First-principles data

We ran r2SCAN+rVV10 on tetragonal SrTiO₃(001), SrO-ended, hydroxylated and restructured, bearing OH bridged between two Sr as well as lattice OH, with 6.6 HF nm⁻² adsorbed (1.21 nm² cell) (remark: a rebuilt layer, which a real surface needn't reach; from a provisional projection) and found that its initial-state average ICOHP of the back bonds to O left unbroken, for surface Sr that gains 1 added F neighbours is -0.78 eV and its avg. ICOHP (Sr–O back bonds, intact), after modification, surface Sr bound to 1 added F is -0.67 eV.